First-principles data

According to r2SCAN+rVV10, antipolar orthorhombic (Pbca) ZrO2 with Sr on 3.12% of the cation sites and compensating vacancies on 1.56% of the O sites (clamped to the polar phase's (001) plane at -3% biaxial strain, in its own lowest orientation, one quasi-random Zr31SrO63 cell) has an average QTAIM atomic charge of Sr of 1.59 e, an average QTAIM atomic charge of Zr of 2.68 e and an average QTAIM atomic charge of O of -1.34 e.